Calculated properties

Compound  Space group  System  Method  Remark  Result
tetragonal Zn₂CdMgSe₄  I-42m, #121  Agᵢ  r²SCAN+rVV10  -  ΔV on adding one Ag atom 21.4 Å³; change in total magnetization of the cell upon insertion of one Ag atom 0.00 μ_B
rhombohedral TaHfC₂  R-3m, #166  Agᵢ  r2SCAN meta-GGA  with one C atom pushed out of its site  ΔV on adding one Ag atom 24.2 Å³